{"formula": "gallium-doped Hf0.5Zr0.5O2 in the polar Pca2_1 phase, Ga on 6.25% of cation sites with compensating V_O on 1.56% of O sites", "case": "(111)-oriented film at 0% epitaxial strain, biaxial, one Hf15Zr15Ga2O63 special quasirandom structure, uniform switching through the t-phase", "xc": "r2SCAN meta-GGA", "remark": "the same calculation in r2SCAN+rVV10 missed its lab check; the tetragonal structure is distorted; real films switch at far lower fields", "intrinsic coercive field from the path's steepest slope (forward) [MV/cm]": 7.8, "intrinsic coercive field from the path's steepest slope (backward) [MV/cm]": 4.0}
{"formula": "boron-doped wurtzite AlN (16.7% of cation sites)", "case": "zero stress, single Al40B8N48 SQS, homogeneous polarization switching via the nonpolar h-BN-like phase", "xc": "DFT (PBEsol)", "remark": "the same calculation in r2SCAN+rVV10 missed its lab check; real films switch at far lower fields", "intrinsic coercive field from the path's steepest slope (forward) [MV/cm]": 31.8, "intrinsic coercive field from the path's steepest slope (backward) [MV/cm]": 29.7}